## bare (0001) face of ruthenium, methoxo(methyl)bis(methylcyclopentadienyl)hafnium adsorbed on a full inhibitor layer of acetylacetone (enol) (bound by Hacac → C5H7O2* + ½ H2; 2.5 per nm²), simulation cell cross-section 1.57 nm²
r²SCAN+rVV10 results
shortest distance from the molecule's H to an inhibitor's O: 2.34 Å
height of the precursor's Hf above the undisturbed layer's top heavy atom: 0.4 Å
net Bader charge of the adsorbed molecule: -0.01 e

## amorphous SiO2 with 4.1 OH per nm², tricarbonyl(trimethylenemethane)ruthenium adsorbed on a full inhibitor layer of CF3COOH (bound by CF3COOH + OH* → C2O2F3* + H2O; 3.4 per nm²), 1.45 nm² cell
r²SCAN+rVV10 results
remark: one patch of a glass that a learned potential made; the slab has a lower form
shortest distance from the molecule's H to an inhibitor's O: 2.29 Å
height of the precursor's Ru above the undisturbed layer's top heavy atom: 0.1 Å
net Bader charge of the adsorbed molecule: 0.03 e

## NH₂/NH-terminated amorphous Si₃N₄ (4.3 NH₂/nm², 4.3 NH/nm²), tricarbonyl(cycloheptatriene)molybdenum adsorbed on a full inhibitor layer of acetic acid (bound by AcOH + NH2* → C2H3O2* + NH3; 4.3 per nm²), simulation cell cross-section 1.16 nm²
r²SCAN+rVV10 results
remark: one patch of a glass that a learned potential made; the slab has a lower form
shortest distance from the molecule's H to an inhibitor's O: 2.34 Å
height of the precursor's Mo above the undisturbed layer's top heavy atom: 1.8 Å
net Bader charge of the adsorbed molecule: 0.00 e

## amorphous Ta₂O₅ with 4.7 OH/nm², bis(ethylcyclopentadienyl)ruthenium adsorbed on a full inhibitor layer of ethanol (bound by EtOH + OH* → C2H5O* + H2O; 4.7 per nm²), less one molecule per cell,, simulation cell cross-section 1.27 nm²
r²SCAN+rVV10 results
remark: one patch of a glass that a learned potential made; the slab has a lower form
shortest distance from the molecule's H to an inhibitor's O: 2.22 Å
height of the precursor's Ru above the undisturbed layer's top heavy atom: 1.0 Å
net Bader charge of the adsorbed molecule: 0.02 e